r²SCAN gives WC in P-6m2 (WC-type structure, under a constant hydrostatic pressure of 8 GPa, in tension along [2-1-10], other stresses relaxed, stress and strain counted from the hydrostatic state) an effective elastic modulus of the slowest sound wave at tensile strain ε = 20% of 46.5 GPa.

r2SCAN+rVV10 predicts that the band of the umbrella of CH3 bonded to C (one mode per cell) at the reacting site after the step Si-H* + Ru(EtCp)(dmpd) → Si-Ru(EtCp)* + Hdmpd (dmpd = 2,4-dimethylpentadienyl) on Si(100)-(2×1), with one H on each dimer atom (1.2 nm² cell) (remark: the product may have lower forms) has a harmonic vibrational wavenumber ν̃ of 1392 cm⁻¹.